First-principles data

Na6ZnSi2 [#12]
functional: DFT (r2SCAN)
electron mass 2° off the c-axis: 0.16 m_0
m_e* along b: 0.41 m_0
m_e* at 2° from the (100) plane normal: 0.76 m_0

Tl2HfI5Cl [#107]
functional: r2SCAN+rVV10
m_e* in the ab plane: 0.72 m_0
electron effective mass along c: 4.6 m_0

AgInTeS [#24]
functional: r2SCAN+rVV10
electron effective mass along [100]: 0.10 m_0
electron effective mass along c: 0.11 m_0
m_e* along b: 0.13 m_0

MgAl2Se4 [#166]
functional: r2SCAN+rVV10
m_e* in the ab plane: 0.18 m_0
electron effective mass along c: 0.34 m_0